DFT (r2SCAN) gives a free-standing 1.09 nm thick (110) film of Ir in Fm-3m (8 atomic layers, with 9.5 N atoms/nm² adsorbed in an ordered layer on the top face, 300 K, current along [001]) (remark: not checked against measurements; the adsorbed layer is unstable against desorbing as molecules; for the clean film: a lower magnetic state may have been missed; for the clean film: magnetic here, unlike the bulk, perhaps spuriously; for the clean film: functionals differ widely on its moments) a ballistic conductance ratio G/G_clean (same crystallographic direction) of 0.807.